Computed values

| crystal | space group | system | method | remark | formation energy [eV atom⁻¹] | experiment |
|---|---|---|---|---|---|---|
| Ga4 La3 Rh4 | Immm, No. 71 | - | PET-OMAD-S (machine-learned potential) | doubtful: it relaxed to a cell whose proportions differ from the given one's by over 8% | -0.77 | - |
| C1 Cr1 N2 V2 | I4/mmm, No. 139 | - | PET-OMat-S (machine-learned potential) | not the ground state | -0.66 | - |
| SnZn2SeS2 | C2/m | - | PET-OMat-S (machine-learned potential) | - | -0.36 | - |
| Al4 As5 Ga1 | I-4m2, No. 119 | - | vdW-DF-C09 | doubtful: it includes the strain energy of another functional's geometry | -0.45 | - |
| Ba1 Nb1 O8 Sb2 | P-3m1, No. 164 | - | hybrid DFT (HSE06) | doubtful: it includes the strain energy of another functional's geometry | -1.84 | - |
| Mg2SiGe2 | R3m | - | PET-OMAD-S (machine-learned potential) | - | 0.28 | - |
| S4 Se6 Si1 Sn4 | P3m1, No. 156 | - | r²SCAN+D3(BJ) | - | -0.44 | - |
| Al4 Ni3 Ru2 Ti1 | P4mm, No. 99 | - | SevenNet-0 (machine-learned potential) | - | -0.73 | - |
| Bi1 In4 | C2/m, No. 12 | - | PET-OMAD-S (machine-learned potential) | - | 0.00 | - |
| Co3 Sb1 | Pm-3m, No. 221 | - | RPA@r²SCAN | - | 0.12 | - |
| Ni7 Pt2 | P-31m, No. 162 | - | MACE-MPA-0 (machine-learned potential) | - | -0.01 | - |
| Ca4 Nb2 O9 | P63/m, No. 176 | - | DFT-PBEsol | - | -3.06 | - |
| Mn3GeSn2 | P6/mmm | spins ferromagnetic | DFT-PBEsol | - | -0.03 | - |
| Ge1 Mo3 | P63/mmc, No. 194 | - | MACE-MPA-0 (machine-learned potential) | - | 0.07 | Ge1 Mo3 (Pm-3n): formation enthalpy = -21 kJ/mol, or -0.0544 eV/atom |
| Ru6 Si5 Ti1 | Cmmm, No. 65 | - | AM05 | doubtful: it includes the strain energy of another functional's geometry | -0.80 | - |
| Cr1 Mn1 Mo2 | Fm-3m, No. 225 | - | hybrid DFT (HSE06) | - | 0.77 | - |